Calculated properties

| compound | space group | method | shear modulus [GPa] | Young's modulus [GPa] |
|---|---|---|---|---|
| CoFeSc2GaO7 | P63mc | r²SCAN+U | 70 | 187 |
| Sc3Fe2Si3 | Cmcm | r²SCAN | 85 | 203 |
| Cs2NiFeO4 | P-1 | r²SCAN+U | 25 | 65 |
| MnGaAlTe3Se | P2 | r²SCAN+rVV10 | 19 | 48 |
| Ge2VN4 | P63/mmc | r²SCAN | 65 | 160 |
| MnIr4AlB2 | R-3m | r²SCAN | 139 | 354 |
| CsMo2Br6Cl | I41/amd | r²SCAN+U | 11 | 27 |
| Cr3MnAl2 | P4mm | PBEsol | 123 | 308 |
| Rb6Ba2CaI12 | R-3 | r²SCAN | 5 | 14 |
| Pd6CuCd5 | Immm | r²SCAN | 44 | 120 |
| Mn3PtB | Pm-3m | r²SCAN | 62 | 160 |
| Cu5FeIn6O13 | P-6m2 | r²SCAN+U | 40 | 111 |